cubic HfO2(111)/monolayer MoTe2 stack | r²SCAN+rVV10 (remark: it rests on a soft mode; this method missed its lab check) | static dielectric constant ε⊥ of the film perpendicular to its plane 33.2
InSe(0001) [P6_3/mmc]/bixbyite Dy2O3(110) stack | r²SCAN+rVV10 | interface separation energy 0.41 J/m² | shortest film–substrate distance 2.95 Å | interface dipole (ID) 0.31 eV